{"compound": "Pt", "space_group": "Fm-3m", "system": "+2.25% biaxial strain in the (111) plane", "method": "LDA (VWN)", "resistivity times mean free path, ρλ (in the basal plane) [10⁻¹⁶ Ω m²]": 4.021, "resistivity times mean free path, ρλ (along c) [10⁻¹⁶ Ω m²]": 3.114}
{"compound": "monoclinic bismuth tetratitanate", "space_group": "C2/m", "system": "uniaxial strain ∥ [010]: -1%", "method": "DFT-HSE06", "longest distance from Ti to its first shell of neighbours [Å]": 2.292, "mean transverse strain [%]": 0.419}
{"compound": "rhombohedral Zn7Se5Te2", "space_group": "R3m", "method": "r²SCAN+D4", "remark": "doubtful: it includes the strain energy of another functional's geometry", "energy of formation [eV per atom]": -0.7}
{"compound": "Hg3CdSe2Te2", "space_group": "R3m", "method": "DFT-HSE06", "energy of formation [eV per atom]": -0.4}
{"compound": "In3Al2P4As", "space_group": "Imm2", "method": "AM05", "remark": "doubtful: it includes the strain energy of another functional's geometry", "energy of formation [eV per atom]": -0.3}
{"compound": "tetragonal Au2ZnSiTe4", "space_group": "I-4", "method": "DFT-r2SCAN", "theoretical band gap [eV]": 0.2}
{"compound": "monoclinic TaMoIr10", "space_group": "C2/m", "method": "PET-OMat-S (machine-learned potential)", "shear modulus (Hill average) [GPa]": 193.9, "Young's modulus (Hill average) [GPa]": 485.2, "highest zone-centre vibration of the computed cell [cm⁻¹]": 212.5, "energy of mixing from MoIr5 and TaIr5 in the Cmmm structure [meV/atom]": 0.671, "Poisson's ratio (Hill average)": 0.251, "longitudinal speed of sound in a polycrystal [km/s]": 5.328}
{"compound": "tetragonal BaScSe2F", "space_group": "P4/mmm", "method": "DFT-PBEsol", "energy of formation [eV per atom]": -2.5}
{"compound": "tetragonal Ca2ZrTiN4", "space_group": "P4mm", "method": "DFT-r2SCAN", "remark": "without LO-TO splitting", "top optical phonon [cm⁻¹]": 834}
{"compound": "Ir3Si2Al", "space_group": "P4/mmm", "method": "DFT-r2SCAN", "energy of formation [eV per atom]": -0.6}
{"compound": "cubic tungsten triselenide", "space_group": "Im-3", "method": "DFT-r2SCAN", "lattice constant a [Å]": 8.947, "density [g/cm³]": 7.803, "mean distance to the nearest neighbour [Å]": 2.482, "shortest distance from W to its first shell of neighbours [Å]": 2.482, "longest distance from W to its first shell of neighbours [Å]": 2.482}
{"compound": "tetragonal TaNbZnNi", "space_group": "P4mm", "method": "PET-OMat-S (machine-learned potential)", "elastic constant C44 [GPa]": 70.79, "Poisson's ratio (Hill average)": 0.391, "longitudinal speed of sound in a polycrystal [km/s]": 4.425, "transverse speed of sound in a polycrystal [km/s]": 1.874, "elastic Debye temperature [K]": 253.8}
{"compound": "La4Pt4SbAs3", "space_group": "Imm2", "method": "HSEsol+SOC", "theoretical band gap [eV]": 0.0}
{"compound": "tetragonal ordered Mg0.5Hg0.5Se", "space_group": "P-4m2", "method": "MS0", "volume [Å³ per atom]": 28}
{"compound": "monoclinic Pt2Cu", "space_group": "C2/c", "method": "DFT-HSE06", "volume [Å³ per atom]": 14}
{"compound": "Fr2AgGaF6", "space_group": "Fm-3m", "method": "DFT-HSE06", "theoretical smallest direct gap [eV]": 4.837}
{"compound": "orthorhombic iron monoaluminide", "space_group": "Imma", "system": "+3% equibiaxial strain in (001)", "method": "PET-OMat-S (machine-learned potential)", "energy relative to the unstrained cell [meV/atom]": 15.43, "mean in-plane stress, positive in tension [GPa]": 6.352}
{"compound": "orthorhombic V3Ru", "space_group": "Cmcm", "system": "constrained to the Ti3Ru lattice", "method": "DFT-r2SCAN", "resistivity at 300 K [μΩ cm]": 24}
{"compound": "rhombohedral In7PAs6", "space_group": "R3m", "method": "DFT-HSE06", "theoretical smallest direct gap [eV]": 0.474}
{"compound": "TaHfVN3", "space_group": "P-6", "method": "SevenNet-0 (machine-learned potential)", "elastic constant C44 [GPa]": 47.00, "Poisson's ratio (Hill average)": 0.396, "longitudinal speed of sound in a polycrystal [km/s]": 5.383, "transverse speed of sound in a polycrystal [km/s]": 2.230, "elastic Debye temperature [K]": 334.2}
{"compound": "orthorhombic CaAuLi", "space_group": "Imm2", "method": "DFT (LDA)", "density of states within about 0.2 eV of the Fermi level [states/eV per atom]": 0.475}
{"compound": "In2Sc2AlN5", "space_group": "R3m", "system": "on the lattice of Y2Sc2AlN5", "method": "DFT-PBEsol", "theoretical smallest direct gap [eV]": 1.457}
{"compound": "cubic Co4Hf3V", "space_group": "Im-3m", "method": "PBEsol+SOC", "net moment [μB per atom]": 0.6}
{"compound": "orthorhombic ordered AlAs0.25P0.75", "space_group": "Amm2", "method": "DFT-r2SCAN", "energy of formation [eV per atom]": -0.7}
{"compound": "monoclinic Ti4RuIrSi4", "space_group": "C2/m", "method": "DFT-r2SCAN", "theoretical band gap [eV]": 0.0}
{"compound": "tetragonal ZrCoNiSi2", "space_group": "I-4m2", "system": "uniaxial strain ∥ [001]: +1%", "method": "DFT-r2SCAN", "mean transverse strain [%]": -0.336}
{"compound": "BaCa3MgTe5", "space_group": "Cm", "method": "BEEF-vdW", "hole mass (harmonic mean over directions) [m_e]": 0.375}
{"compound": "rhombohedral ordered Cd0.2Zn0.8O", "space_group": "R3m", "method": "DFT-HSE06", "theoretical band gap [eV]": 1.7}
{"compound": "Nb4InC2Te", "space_group": "P-6m2", "method": "DFT-PBEsol", "resistivity at 300 K [μΩ cm]": 39}
{"compound": "BeCdSSe", "space_group": "Pmc21", "method": "MS0", "volume [Å³ per atom]": 21}
{"compound": "B11 TiAu", "system": "shear strain of +3.38% between the [110] and [001] directions", "method": "DFT-PBEsol", "remark": "without LO-TO splitting", "top optical phonon [cm⁻¹]": 295}
{"compound": "tetragonal KBSiS4", "space_group": "I-4", "method": "DFT-PBEsol", "theoretical band gap [eV]": 3.4}